In8Al (I4/mmm, #139) by r2SCAN meta-GGA → net magnetic moment μ 0.00 μB per atom
LiAlSi2P4 (I-4, #82) by HSE06 hybrid DFT → computed smallest valence-to-conduction band separation at the same k-point 1.95 eV, D_calc 2.33 g/cc, energy relative to competing phases -4 meV atom⁻¹
Pt2VO6 (C2/m, #12) by r2SCAN+U (remark: the magnetic order is undecided) → maximum atomic magnetic moment μ_max 0.84 μB, spontaneous magnetization 0.04 T, energetic preference for ferromagnetism over the lowest-lying alternative ordering -12 meV per magnetic atom
TlAlGe2O6 (I4_1/a, #88), (101) surface by r2SCAN meta-GGA (remark: perhaps lowered by a distortion) → surface energy σ 1.03 J m⁻²